Simulation summary

We ran TPSS on NiCoPAs (space group Pmm2, no. 25) and found that its electronic density of states near the Fermi level (within about 0.2 eV) is 0.591 states/eV per atom.
When Cs4Ge3S3 (space group Fmm2, no. 42) (with the lattice vectors of Cs4Si3S3) is calculated with DFT (PBEsol) (remark: doubtful), the electronic density of states near the Fermi level (within about 0.2 eV) is 0.268 states/eV per atom.